Crystal & Space group & Theory & net spin moment [Bohr magnetons per atom] \\
\hline
Li4 O6 Ta1 V1 & C2 & r²SCAN+U & 0.00 \\